Computed values

1. Sn2CSiO8 in C2, +3% biaxial strain in the (100) plane, other dimensions held: PBEsol+D3(BJ) (remark: doubtful) orientationally averaged effective hole mass (harmonic average) 8.532 m₀
2. K2ReCl3Br3 in R3m: r²SCAN orientationally averaged effective hole mass (harmonic average) 2.006 m₀, largest local magnetic moment (spin contribution) 2.513 μB
3. ScInO3 in R32, (0001)-plane biaxial strain: +2%: r²SCAN orientationally averaged effective hole mass (harmonic average) 2.811 m₀, half-trace of the in-plane stress tensor (compression negative) 6.606 GPa
4. ScPbSe2I in I-4m2: AM05 orientationally averaged effective hole mass (harmonic average) 2.325 m₀
5. NiBrI in R3m: vdW-DF-C09 (remark: doubtful: the gap is so narrow that the bands may be inverted) orientationally averaged effective hole mass (harmonic average) 0.723 m₀
6. zinc-blende aluminum phosphide: PBE orientationally averaged effective hole mass (harmonic average) 0.348 m₀
7. ordered Al0.5In0.5GaO3 in P-3m1, (0001)-plane biaxial strain: -1%: PBEsol+D3 (remark: doubtful) orientationally averaged effective hole mass (harmonic average) 1.607 m₀
8. InScN2 in R3m: PBEsol (remark: doubtful) orientationally averaged effective hole mass (harmonic average) 0.934 m₀
9. barium nitridoborate in P212121, (001)-plane biaxial strain: +2.4%: PBEsol (remark: doubtful) orientationally averaged effective hole mass (harmonic average) 4.801 m₀, E_strain 5.883 meV/atom
10. zinc-blende InP in F-43m: revPBE orientationally averaged effective hole mass (harmonic average) 0.095 m₀ [lab value: hole mass 0.64 m_e]
11. ordered Hf0.75Zr0.25O2 in Pmm2, biaxially strained by +2.25% in the (100) plane, cell otherwise fixed: PBEsol (remark: doubtful) orientationally averaged effective hole mass (harmonic average) 1.232 m₀, E_strain 12.83 meV/atom
12. cubic perovskite rubidium lead iodide: PBEsol orientationally averaged effective hole mass (harmonic average) 0.133 m₀